Computed values

GaAlNAs (R3m, No. 160); LDA; electronic DOS in a window of about ±0.4 eV centered on the Fermi energy 0.147 states/eV per atom
CuO (P63mc, No. 186); LDA; electronic DOS in a window of about ±0.4 eV centered on the Fermi energy 0.997 states/eV per atom
HfMo2 (Fd-3m), neutral Mo vacancy, 24-atom cell; r2SCAN; electronic DOS in a window of about ±0.4 eV centered on the Fermi energy 0.718 states/eV per atom
HfZr3 (P63/mmc, No. 194); WC; electronic DOS in a window of about ±0.2 eV centered on the Fermi energy 0.935 states/eV per atom